Task: estimate the DFT (r2SCAN) result for the (010) surface of Gd2Ni2Zn (space group Immm).
Answer: work function 3.7 eV

Q: What does HSEsol give for Zn2GaPN4 (space group I-4)?
A: The mean atomic volume is 10 A^3/atom.